Al(OH)2F (P21/c): calculated and measured properties

### Density
| source | value | notes |
|---|---|---|
| expt. | 2.82 g/cm³ | zharchikhite, single crystal, X-ray density |
| r²SCAN+rVV10 | 2.89 g/cm³ | calculated |